[r²SCAN molecular dynamics] (-111) facet of monoclinic HfO2, bare before replacement of O by 2 Br at 3.1 nm⁻², recoil ejection of HfBr2 from the surface, collective outward surface-normal recoil of 30.62 eV on HfBr2 with its co-shared ligands, 4 Hf-O and 3 Br-Hf substrate bonds, Hf 2.50 Å below the highest atom, 1.31 nm² cell, 0 K, one trajectory, ejecta = kicked atoms and ligands that came along, less those that separated: magnetic moment within the departing fragment's atomic spheres (at 312.98 fs) = 0.00 μB